Computed values

We ran a study of an altermagnet's splitting in HSE06 (with r2SCAN+U's k-mesh correction) on CdNiF5 (C2/c) (remark: from a coarse k-mesh) and found that its mean altermagnetic splitting in HSE06 is 0.027 eV.

We ran a study of an altermagnet's splitting in HSE06 (with r2SCAN's k-mesh correction) on RbCu2F5 (C2/c) (remark: from a coarse k-mesh) and found that its mean altermagnetic splitting in HSE06 is 0.064 eV.

When NaMnCl3 (I-4) is calculated with a study of an altermagnet's splitting in HSE06 (with r2SCAN+U's k-mesh correction) (remark: from a coarse k-mesh), the mean altermagnetic splitting in HSE06 is 0.072 eV.

When CoFeO3 (R3c) is calculated with a study of an altermagnet's splitting in HSE06 (with PBE+U's k-mesh correction), the mean altermagnetic splitting in HSE06 is 0.031 eV.

When NiFeO(AsO4) (C2/c) is calculated with a study of an altermagnet's splitting in HSE06 (with r2SCAN's k-mesh correction) (remark: from a coarse k-mesh), the mean altermagnetic splitting in HSE06 is 0.101 eV.

When VO2 (Pna2_1) is calculated with a test of r2SCAN+U's magnetic order (no splitting calculated), the mean altermagnetic splitting in HSE06 is 0.000 eV.

When CrSbSe3 (Pnma) is calculated with a test of r2SCAN's magnetic order (no splitting calculated), the mean altermagnetic splitting in HSE06 is 0.000 eV.

When CaFeF5 (C2/c) is calculated with a study of an altermagnet's splitting in HSE06 (with r2SCAN+U's k-mesh correction), the mean altermagnetic splitting in HSE06 is 0.024 eV.

We ran a study of an altermagnet's splitting in HSE06 (with r2SCAN+U's k-mesh correction) on FeVO3F (Cc) (remark: from a coarse k-mesh) and found that its mean altermagnetic splitting in HSE06 is 0.134 eV.

We ran a test of r2SCAN+U's magnetic order (no splitting calculated) on K3Mg2Cr2F12 (C2/c) and found that its mean altermagnetic splitting in HSE06 is 0.000 eV.

We ran a test of r2SCAN's magnetic order (no splitting calculated) on ZnBeCr4S8 (F-43m) and found that its mean altermagnetic splitting in HSE06 is 0.000 eV.

We ran a test of r2SCAN+U's magnetic order (no splitting calculated) on tavorite-type Fe(SO4)(OH) (C2/c) and found that its mean altermagnetic splitting in HSE06 is 0.000 eV.